Simulation summary

Within DFT (PBEsol), As_O (site 5 of 5) in monoclinic Y2O3 (C2/m, #12) (1 in 18) is found to have a substitution energy of 7.53 eV.

Sb_Sn (site 1 of 3) in ordered Sn0.3Ge0.6Si0.1 (Cm, #8) (1 in 9) was studied in DFT-LDA (remark: doubtful: it includes the strain energy of another functional's geometry), where its substitution energy equals 0.71 eV.

Within MACE-MPA-0+D3(BJ) (machine-learned potential), B_Ge in CdGeP2 chalcopyrite (1 in 8) is found to have a substitution energy of 0.49 eV.

Cd_Al (5-fold site) in Ba2MgAl3Ge4 (C222, #21) (1 in 9) was studied in DFT (PBEsol), where its substitution energy equals 0.08 eV.

Within r2SCAN meta-GGA, Bi substituting for Sb in Au7AgIn2Sb2 (C2/m) (1 in 4) is found to have a substitution energy of 0.12 eV.

Within vdW-DF3-opt2, Hg_In (site 5 of 5) in In5Ga3TeSe7 (P3m1, #156) (1 in 15) (remark: doubtful: it includes the strain energy of another functional's geometry) is found to have a substitution energy of 1.15 eV.

Te_Ta in orthorhombic LaTaO4 (1 in 4) was studied in DFT (PBEsol) (remark: doubtful: two programs disagree under PBEsol), where its substitution energy equals 7.56 eV.

Co_Si (site 3 of 3) in ordered Si0.5Ge0.125Sn0.375 (Pmm2, #25) (1 in 16) was studied in MACE-MPA-0 (machine-learned potential), where its substitution energy equals 0.56 eV.

Within SevenNet-l3i5+D3(BJ) (machine-learned potential), Si_Sn (site 2 of 4) in Sn4GeS4Se6 (P3m1, #156) (1 in 12) is found to have a substitution energy of 0.09 eV.

Within MACE-MPA-0 (machine-learned potential), Ge_Si in CoPdSi (P4/nmm, #129) (1 in 8) is found to have a substitution energy of 0.68 eV.

Within SCAN, Al_C in CSiO4 (P2_1, #4) (1 in 4) (remark: doubtful: it includes the strain energy of another functional's geometry) is found to have a substitution energy of -4.80 eV.

Within HSE06 hybrid DFT, W_V in Y2VIr3 (R-3m, #166) (1 in 4) is found to have a substitution energy of 0.78 eV.

Within r2SCAN meta-GGA, Al_Ga in Mg2PdGa3 (P6_3/mmc, #194) (1 in 18) is found to have a substitution energy of -0.15 eV.

Within r2SCAN meta-GGA, Ru substituting for Fe (8-fold site) in Fe5Al6 (C2/m) (1 in 15) (remark: doubtful: it relaxed to a cell whose proportions differ from the given one's by over 8%) is found to have a substitution energy of -1.06 eV.

Ag_Zn (4-fold site) in La2ScZn3Ga4 (C222, #21) (1 in 9) was studied in r2SCAN meta-GGA, where its substitution energy equals 0.26 eV.

Within r2SCAN meta-GGA, Ca substituting for Ag (site 2 of 2) in 4H-Ag (P63/mmc) (1 in 36) (remark: doubtful) is found to have a substitution energy of -0.58 eV.

Li_Sn in L12 Pt3Sn (1 in 8) was studied in DFT-LDA (remark: doubtful: it includes the strain energy of another functional's geometry), where its substitution energy equals -0.11 eV.

Within r2SCAN meta-GGA, In_Ge (site 1 of 3) in ordered Ge0.6Si0.4 (C2/c, #15) (1 in 18) is found to have a substitution energy of 1.02 eV.

Within HSE06 hybrid DFT, Al_Si in gittinsite (CaZrSi2O7) (1 in 6) (remark: doubtful: it includes the strain energy of another functional's geometry) is found to have a substitution energy of 2.84 eV.

Pb_Si (site 8 of 9) in ordered Sn0.375Ge0.0625Si0.5625 (Cm, #8) (1 in 27) was studied in DFT (PBEsol), where its substitution energy equals 0.41 eV.

Within DFT (PBEsol), Se_Te in ScPd5Te (P4/mmm, #123) (1 in 4) is found to have a substitution energy of 0.19 eV.

Pb_As (5-fold site) in Ca2Ni3As4 (P4mm, #99) (1 in 16) was studied in DFT (PBEsol) (remark: doubtful), where its substitution energy equals 1.50 eV.

Within HSE06 hybrid DFT, Pt_Cu in chalcostibite CuSbS2 (1 in 8) (remark: doubtful: it includes the strain energy of another functional's geometry) is found to have a substitution energy of 1.20 eV.

Br_O in delafossite CuInO2 (1 in 14) was studied in HSE06 hybrid DFT (remark: doubtful: it includes the strain energy of another functional's geometry), where its substitution energy equals 4.18 eV.

Cu substituting for Rh (8-fold site) in Sc3Rh4Ga (R-3m) (1 in 16) was studied in DFT (PBEsol), where its substitution energy equals 1.71 eV.

Al_Zn (site 1 of 3) in Cd3HgZn3Te7 (R3m, #160) (1 in 9) was studied in DFT (PBEsol) (remark: doubtful), where its substitution energy equals 0.76 eV.

Ag_Au (6-fold site) in Ba2Pt5Au5 (Pmmm, #47) (1 in 10) was studied in HSE06 hybrid DFT (remark: doubtful: it includes the strain energy of another functional's geometry), where its substitution energy equals 0.24 eV.

S_O (4-fold site) in Mg2BiVO6 (Cmcm, #63) (1 in 24) was studied in r2SCAN+D3(BJ), where its substitution energy equals 3.30 eV.

Within r2SCAN meta-GGA, Sb_Te (4-fold site) in Ti4SnTe8 (R-3m, #166) (1 in 16) (remark: doubtful) is found to have a substitution energy of 0.68 eV.

P_N in Zr4BN2 (P2_1/m, #11) (1 in 8) was studied in HSE06 hybrid DFT, where its substitution energy equals 1.96 eV.

Al_In (site 3 of 3) in Sc4In3N7 (Imm2, #44) (1 in 6) was studied in r2SCAN meta-GGA, where its substitution energy equals -2.42 eV.

B_C (site 2 of 5) in TiSi3TaC5 (P3m1, #156) (1 in 20) was studied in r2SCAN+D3(BJ)+SOC, where its substitution energy equals 1.53 eV.